Calculated properties

tetragonal calcium cobalt phosphide (CaCo2P2) (space group I4/mmm, tetragonal); MACE-MPA-0 (machine-learned potential); formation energy per atom: -0.86 eV atom⁻¹